DFT results

- reaction Ru(CH3)Cp(CO)2* → Ru(cyclo[CCHCHCHCH])(CH3)(CO)2* + H* on Ru(0001): harmonic transition-state theory on RPBE//rev-vdW-DF2 (remark: it probably has a faster way to split) 200 °C forward rate constant, log10(k/s⁻¹) 10.0, 300 °C forward rate constant, log10(k/s⁻¹) 10.4, 400 °C forward rate constant, log10(k/s⁻¹) 10.8, log10 of the reverse reaction rate per site in s⁻¹ at unit coverages and 300 °C -1.2, log10 of the fraction of gas-phase collisions with the surface that lead to reaction at 300 °C -5.1
- the reaction HBr* → Br* + H* on W(110): harmonic transition-state theory on RPBE//rev-vdW-DF2 (remark: the saddle is mainly another motion than the bond's breaking) 200 °C forward rate constant, log10(k/s⁻¹) 11.0, 300 °C forward rate constant, log10(k/s⁻¹) 11.2, 400 °C forward rate constant, log10(k/s⁻¹) 11.4, log10 of the reverse reaction rate per site in s⁻¹ at unit coverages and 300 °C -8.1, log10 of the fraction of gas-phase collisions with the surface that lead to reaction at 300 °C -3.5
- the reaction SiN* → N* + Si* on Ni/Si-terminated NiSi(111): harmonic transition-state theory on rev-vdW-DF2 (remark: this method missed its lab check on barriers) 200 °C forward rate constant, log10(k/s⁻¹) 4.4, 300 °C forward rate constant, log10(k/s⁻¹) 5.9, 400 °C forward rate constant, log10(k/s⁻¹) 7.0
- the reaction Si3H8* → SiH3SiHSiH3* + H* on Si-terminated C54-TiSi2(111): harmonic transition-state theory on r2SCAN+rVV10//rev-vdW-DF2 (remark: the same calculation in rev-vdW-DF2 missed its lab check on barriers; it probably has a faster way to split) 200 °C forward rate constant, log10(k/s⁻¹) 12.6, 300 °C forward rate constant, log10(k/s⁻¹) 12.8, 400 °C forward rate constant, log10(k/s⁻¹) 12.9, log10 of the reverse reaction rate per site in s⁻¹ at unit coverages and 300 °C 9.0, log10 of the fraction of gas-phase collisions with the surface that lead to reaction at 300 °C 0.0
- Al–ligand bond cleavage on Al-terminated γ-TiAl(110) (Al(CH3CH(CH2)CH3)2Cl* → Al(CH3CH(CH2)CH3)Cl* + CH3CH(CH2)CH3*): harmonic transition-state theory on RPBE//rev-vdW-DF2 (remark: no saddle, as the path falls straight to the products) 200 °C forward rate constant, log10(k/s⁻¹) 13.0, 300 °C forward rate constant, log10(k/s⁻¹) 13.1, 400 °C forward rate constant, log10(k/s⁻¹) 13.1, log10 of the reverse reaction rate per site in s⁻¹ at unit coverages and 300 °C 8.5, log10 of the fraction of gas-phase collisions with the surface that lead to reaction at 300 °C -5.4
- conversion of the adsorbates Al(CH3CH(CH2)CH3)3 and CuI into the adsorbates Al(CH3CH(CH2)CH3)3I and Cu on θ-CuAl2(001) terminated by aluminum: harmonic transition-state theory on optB88-vdW//rev-vdW-DF2 (remark: the same calculation in rev-vdW-DF2 missed its lab check on barriers; only an estimate, as no saddle converged; further bonds break past the saddle) log₁₀(k_1/s⁻¹), forward step, per site with θ = 1 for each adsorbed reactant, T = 200 °C -4.6, log₁₀(k_1/s⁻¹), forward step, per site with θ = 1 for each adsorbed reactant, T = 300 °C -1.8, log₁₀(k_1/s⁻¹), forward step, per site with θ = 1 for each adsorbed reactant, T = 400 °C 0.2
- CNH2* → NH2* + C* on the Si-terminated (011) surface of MnP-type RhSi (b < a < c): harmonic transition-state theory on rev-vdW-DF2 (remark: this method missed its lab check on barriers) 200 °C forward rate constant, log10(k/s⁻¹) -1.2, 300 °C forward rate constant, log10(k/s⁻¹) 1.3, 400 °C forward rate constant, log10(k/s⁻¹) 3.0, log10 of the reverse reaction rate per site in s⁻¹ at unit coverages and 300 °C 0.5
- COOH(ads) → CO(ads) + OH(ads) on δ-Ni2Si(100) with Ni termination, axes b < a < c: harmonic transition-state theory on r2SCAN+rVV10//rev-vdW-DF2 (remark: the same calculation in rev-vdW-DF2 missed its lab check on barriers) 200 °C forward rate constant, log10(k/s⁻¹) 11.3, 300 °C forward rate constant, log10(k/s⁻¹) 11.8, 400 °C forward rate constant, log10(k/s⁻¹) 12.1, log10 of the reverse reaction rate per site in s⁻¹ at unit coverages and 300 °C 1.1
- H atom transfer from adsorbed SiH2F2 to the Si-terminated Mo3Si(110) surface, leaving SiHF2*: harmonic transition-state theory on optB88-vdW//rev-vdW-DF2 (remark: the same calculation in rev-vdW-DF2 missed its lab check on barriers; no saddle was found on the path) 200 °C forward rate constant, log10(k/s⁻¹) 9.4, 300 °C forward rate constant, log10(k/s⁻¹) 10.1, 400 °C forward rate constant, log10(k/s⁻¹) 10.7, log10 of the fraction of gas-phase collisions with the surface that lead to reaction at 300 °C 0.0
- surface reaction CCC_ads → C2_ads + C_ads over Ir(211): harmonic transition-state theory on rev-vdW-DF2 (remark: this method missed its lab check on barriers; the barrier may be too low, as DFT didn't follow the whole path) 200 °C forward rate constant, log10(k/s⁻¹) -0.5, 300 °C forward rate constant, log10(k/s⁻¹) 1.8, 400 °C forward rate constant, log10(k/s⁻¹) 3.5, log10 of the reverse reaction rate per site in s⁻¹ at unit coverages and 300 °C -4.7
- reaction NH3* + Cl* → NH2* + HCl* on Si-terminated CoSi2(111): harmonic transition-state theory on optB88-vdW//rev-vdW-DF2 (remark: the same calculation in rev-vdW-DF2 missed its lab check on barriers; a lower minimum lies just before the saddle) log₁₀(k_1/s⁻¹), forward step, per site with θ = 1 for each adsorbed reactant, T = 200 °C 3.9, log₁₀(k_1/s⁻¹), forward step, per site with θ = 1 for each adsorbed reactant, T = 300 °C 5.5, log₁₀(k_1/s⁻¹), forward step, per site with θ = 1 for each adsorbed reactant, T = 400 °C 6.7
- splitting of CH3NH* into CH3* and NH* on the tetragonal MoSi2(112) surface with silicon as the outermost layer: harmonic transition-state theory on r2SCAN+rVV10//rev-vdW-DF2 (remark: the same calculation in rev-vdW-DF2 missed its lab check on barriers) 200 °C forward rate constant, log10(k/s⁻¹) -9.8, 300 °C forward rate constant, log10(k/s⁻¹) -5.8, 400 °C forward rate constant, log10(k/s⁻¹) -2.9, log10 of the reverse reaction rate per site in s⁻¹ at unit coverages and 300 °C -13.4